Computed values

Calculations on conduction electrons in LaScTeO6 (space group P-31c) with HSE06 + spin-orbit coupling yield a highest power factor over relaxation time (300 K) of 11 ×10¹⁰ W/(m K² s), a highest power factor over relaxation time (600 K) of 23 ×10¹⁰ W/(m K² s) and a highest power factor over relaxation time (900 K) of 28 ×10¹⁰ W/(m K² s).
With r2SCAN + spin-orbit coupling, we obtain for electrons in SrAl2S4 (space group Fddd) a highest power factor over relaxation time (300 K) of 7.8 ×10¹⁰ W/(m K² s) and a highest power factor over relaxation time (600 K) of 19 ×10¹⁰ W/(m K² s).
With r2SCAN + spin-orbit coupling, we obtain for electrons in Ba3Bi2Te2S4 (space group R-3m) (remark: The undoped crystal's own electrons and holes change the coefficient by 10 μV/K or more up to 10¹⁸ per cm³ at 600 K and up to 10¹⁹ at 900 K, and the second set's often at heavier doping and lower temperature too. Those values hang on the gap, and on giving electrons and holes the same relaxation time. r2SCAN usually makes a gap too narrow. HSE06 gives these bands a gap of 0.33 eV) a highest power factor over relaxation time (300 K) of 2.3 ×10¹⁰ W/(m K² s), a highest power factor over relaxation time (600 K) of 5.1 ×10¹⁰ W/(m K² s) and a highest power factor over relaxation time (900 K) of 8.6 ×10¹⁰ W/(m K² s).
Calculations on valence-band holes in YSi3N5 (space group P2_12_12_1) with r2SCAN + spin-orbit coupling yield a highest power factor over relaxation time (300 K) of 11 ×10¹⁰ W/(m K² s), a highest power factor over relaxation time (600 K) of 14 ×10¹⁰ W/(m K² s) and a highest power factor over relaxation time (900 K) of 14 ×10¹⁰ W/(m K² s).
With r2SCAN + spin-orbit coupling, we obtain for valence-band holes in BaCa2Te3 (space group P-3m1) a highest power factor over relaxation time (900 K) of 22 ×10¹⁰ W/(m K² s).
With HSE06 + spin-orbit coupling, we obtain for valence-band holes in ilmenite-type calcium metastannate a highest power factor over relaxation time (300 K) of 46 ×10¹⁰ W/(m K² s), a highest power factor over relaxation time (600 K) of 46 ×10¹⁰ W/(m K² s) and a highest power factor over relaxation time (900 K) of 42 ×10¹⁰ W/(m K² s).
With HSE06 + spin-orbit coupling, we obtain for valence-band holes in Ca2YBiO6 (space group R3) (remark: The holes are so heavy that they may hop rather than move in bands, which the calculation assumes) a highest power factor over relaxation time (300 K) of 23 ×10¹⁰ W/(m K² s), a highest power factor over relaxation time (600 K) of 23 ×10¹⁰ W/(m K² s) and a highest power factor over relaxation time (900 K) of 24 ×10¹⁰ W/(m K² s).
Calculations on valence-band holes in Ag4HgGe2S7 (space group Cc) with HSE06 + spin-orbit coupling yield a highest power factor over relaxation time (900 K) of 11 ×10¹⁰ W/(m K² s).
With HSE06 + spin-orbit coupling, we obtain for valence-band holes in SrGeO4H2 (space group I-42d) (remark: The holes are so heavy that they may hop rather than move in bands, which the calculation assumes) a highest power factor over relaxation time (300 K) of 14 ×10¹⁰ W/(m K² s), a highest power factor over relaxation time (600 K) of 13 ×10¹⁰ W/(m K² s) and a highest power factor over relaxation time (900 K) of 11 ×10¹⁰ W/(m K² s).
With HSE06 + spin-orbit coupling, we obtain for holes in Ba3Mg2Sb4 (space group C2/m) a highest power factor over relaxation time (900 K) of 8.4 ×10¹⁰ W/(m K² s).
With r2SCAN + spin-orbit coupling, we obtain for holes in Tl4O3 (space group P21/m) (remark: The undoped crystal's own electrons and holes change the coefficient by 10 μV/K or more up to 10¹⁸ per cm³ at 900 K, and the second set's often at heavier doping and lower temperature too. Those values hang on the gap, and on giving electrons and holes the same relaxation time. r2SCAN usually makes a gap too narrow. HSE06 gives these bands a gap of 1.19 eV) a highest power factor over relaxation time (900 K) of 35 ×10¹⁰ W/(m K² s).
With r2SCAN + spin-orbit coupling, we obtain for valence-band holes in lithium hexahydroxostannate (space group P2_1/c) (remark: The holes are so heavy that they may hop rather than move in bands, which the calculation assumes) a highest power factor over relaxation time (300 K) of 8.1 ×10¹⁰ W/(m K² s) and a highest power factor over relaxation time (900 K) of 10 ×10¹⁰ W/(m K² s).
With r2SCAN + spin-orbit coupling, we obtain for conduction electrons in Ba3AlSb3 (space group Cmce) (remark: The undoped crystal's own electrons and holes change the coefficient by 10 μV/K or more up to 10¹⁸ per cm³ at 600 K and up to 10¹⁹ at 900 K, and the second set's often at heavier doping and lower temperature too. Those values hang on the gap, and on giving electrons and holes the same relaxation time. r2SCAN usually makes a gap too narrow. HSE06 gives these bands a gap of 0.80 eV) a highest power factor over relaxation time (300 K) of 4.1 ×10¹⁰ W/(m K² s), a highest power factor over relaxation time (600 K) of 11 ×10¹⁰ W/(m K² s) and a highest power factor over relaxation time (900 K) of 19 ×10¹⁰ W/(m K² s).
With r2SCAN + spin-orbit coupling, we obtain for valence-band holes in caesium permanganate (space group Pnma) (remark: The holes are so heavy that they may hop rather than move in bands, which the calculation assumes) a highest power factor over relaxation time (600 K) of 9.6 ×10¹⁰ W/(m K² s) and a highest power factor over relaxation time (900 K) of 9.0 ×10¹⁰ W/(m K² s).
With HSE06 + spin-orbit coupling, we obtain for conduction electrons in Sr3GaP3 (space group Cmce) a highest power factor over relaxation time (with a coefficient of at least 100 microvolt per K, 900 K) of 20 ×10¹⁰ W/(m K² s).
With HSE06 + spin-orbit coupling, we obtain for valence-band holes in Lu2Zr2O7 (space group C2/m) a highest power factor over relaxation time (300 K) of 16 ×10¹⁰ W/(m K² s), a highest power factor over relaxation time (600 K) of 24 ×10¹⁰ W/(m K² s) and a highest power factor over relaxation time (900 K) of 27 ×10¹⁰ W/(m K² s).
Calculations on valence-band holes in ordered ZnSe0.2S0.8 (space group P3m1) with HSE06 + spin-orbit coupling yield a highest power factor over relaxation time (with a coefficient of at least 100 microvolt per K, 300 K) of 1.6 ×10¹⁰ W/(m K² s) and a highest power factor over relaxation time (with a coefficient of at least 100 microvolt per K, 600 K) of 6.5 ×10¹⁰ W/(m K² s).
With r2SCAN + spin-orbit coupling, we obtain for electrons in Bi4SiSe7 (space group P-3m1) (remark: The undoped crystal's own electrons and holes change the coefficient by 10 μV/K or more up to 10¹⁸ per cm³ at 300 K, up to 10¹⁹ at 600 K and up to 10²⁰ at 900 K, and the second set's often at heavier doping and lower temperature too. Those values hang on the gap, and on giving electrons and holes the same relaxation time. r2SCAN usually makes a gap too narrow. HSE06 gives these bands a gap of 0.22 eV) a highest power factor over relaxation time (300 K) of 1.7 ×10¹⁰ W/(m K² s), a highest power factor over relaxation time (600 K) of 5.5 ×10¹⁰ W/(m K² s) and a highest power factor over relaxation time (900 K) of 15 ×10¹⁰ W/(m K² s).
With HSE06 + spin-orbit coupling, we obtain for conduction electrons in Ag3VSe3S (space group R3m) (remark: The electrons are so heavy that they may hop rather than move in bands, which the calculation assumes) a highest power factor over relaxation time (300 K) of 18 ×10¹⁰ W/(m K² s), a highest power factor over relaxation time (600 K) of 24 ×10¹⁰ W/(m K² s) and a highest power factor over relaxation time (900 K) of 25 ×10¹⁰ W/(m K² s).
Calculations on conduction electrons in CaIn2P2 (space group P6_3/mmc) with HSE06 + spin-orbit coupling yield a highest power factor over relaxation time (300 K) of 19 ×10¹⁰ W/(m K² s), a highest power factor over relaxation time (600 K) of 56 ×10¹⁰ W/(m K² s) and a highest power factor over relaxation time (900 K) of 95 ×10¹⁰ W/(m K² s).
With r2SCAN + spin-orbit coupling, we obtain for conduction electrons in LaNb7O19 (space group P321) a highest power factor over relaxation time (300 K) of 5.8 ×10¹⁰ W/(m K² s), a highest power factor over relaxation time (600 K) of 6.4 ×10¹⁰ W/(m K² s) and a highest power factor over relaxation time (900 K) of 7.0 ×10¹⁰ W/(m K² s).
With HSE06 + spin-orbit coupling, we obtain for electrons in BeS (space group P63mc) a highest power factor over relaxation time (300 K) of 6.6 ×10¹⁰ W/(m K² s) and a highest power factor over relaxation time (600 K) of 14 ×10¹⁰ W/(m K² s).
Calculations on valence-band holes in NaGaH3BP2O10 (space group C2/c) with HSE06 + spin-orbit coupling (remark: The holes are so heavy that they may hop rather than move in bands, which the calculation assumes) yield a highest power factor over relaxation time (300 K) of 10 ×10¹⁰ W/(m K² s), a highest power factor over relaxation time (600 K) of 13 ×10¹⁰ W/(m K² s) and a highest power factor over relaxation time (900 K) of 13 ×10¹⁰ W/(m K² s).
With r2SCAN + spin-orbit coupling, we obtain for valence-band holes in β-dibarium titanate a highest power factor over relaxation time (300 K) of 6.0 ×10¹⁰ W/(m K² s), a highest power factor over relaxation time (600 K) of 8.6 ×10¹⁰ W/(m K² s) and a highest power factor over relaxation time (900 K) of 9.4 ×10¹⁰ W/(m K² s).
With HSE06 + spin-orbit coupling, we obtain for valence-band holes in CuSnSbSe3 (space group P2_1/m) a highest power factor over relaxation time (with a coefficient of at least 100 microvolt per K, 600 K) of 34 ×10¹⁰ W/(m K² s).
With HSE06 + spin-orbit coupling, we obtain for valence-band holes in Ca3SiN3F (space group C2/c) a highest power factor over relaxation time (300 K) of 9.5 ×10¹⁰ W/(m K² s) and a highest power factor over relaxation time (600 K) of 12 ×10¹⁰ W/(m K² s).
With HSE06 + spin-orbit coupling, we obtain for holes in WMo2Se4S2 (space group P3m1) a highest power factor over relaxation time (300 K) of 7.0 ×10¹⁰ W/(m K² s), a highest power factor over relaxation time (600 K) of 18 ×10¹⁰ W/(m K² s) and a highest power factor over relaxation time (900 K) of 32 ×10¹⁰ W/(m K² s).
Calculations on conduction electrons in hexagonal digallium trisulfide with HSE06 + spin-orbit coupling yield a highest power factor over relaxation time (with a coefficient of at least 100 microvolt per K, 900 K) of 26 ×10¹⁰ W/(m K² s).
Calculations on valence-band holes in Sb8Te9 (space group R-3m) with r2SCAN + spin-orbit coupling (remark: The undoped crystal's own electrons and holes change the coefficient by 10 μV/K or more up to 10¹⁹ per cm³ at 300 K, up to 10²⁰ at 600 K and up to 10²⁰ at 900 K, and the second set's often at heavier doping and lower temperature too. Those values, of which some even have their sign reversed, hang on the overlap, and on giving electrons and holes the same relaxation time. r2SCAN can close a real gap. HSE06 gives these bands no gap) yield a highest power factor over relaxation time (300 K) of 4.6 ×10¹⁰ W/(m K² s).
With r2SCAN + spin-orbit coupling, we obtain for valence-band holes in Cs2Zn3S4 (space group Ibam) a highest power factor over relaxation time (600 K) of 27 ×10¹⁰ W/(m K² s) and a highest power factor over relaxation time (900 K) of 36 ×10¹⁰ W/(m K² s).
With r2SCAN + spin-orbit coupling, we obtain for valence-band holes in CaAgAlF6 (space group P-31c) (remark: The holes are so heavy that they may hop rather than move in bands, which the calculation assumes) a highest power factor over relaxation time (300 K) of 13 ×10¹⁰ W/(m K² s).
Calculations on holes in LuYO2(O2) (space group Cm) with HSE06 + spin-orbit coupling yield a highest power factor over relaxation time (300 K) of 15 ×10¹⁰ W/(m K² s), a highest power factor over relaxation time (600 K) of 42 ×10¹⁰ W/(m K² s) and a highest power factor over relaxation time (900 K) of 53 ×10¹⁰ W/(m K² s).